Formula; Case; Method; Remark; Kinetic isotope effect on the reverse rate constant, kH/kD, at 125 °C; Kinetic isotope effect on the reverse rate constant, kH/kD, at 400 °C
Ga dangling bond back-bonded to three N atoms near the interface of SiO2 on the polar faces of GaN; 0.7 Å into the GaN from interface 1, the Ga face, (0001), of GaN against SiO2, total charge 0, reaction: among the atoms of Ga-H + H′2, a step that breaks Ga-O, Ga-H and H-H and forms Ga-H and H-H; r²SCAN + harmonic transition-state theory; "one path at one site in one model; a more direct path may be much lower; the products have a lower arrangement; only H's modes are counted, with one too many at the saddle; no tunnelling; not checked against measurements"; 1.8; 1.5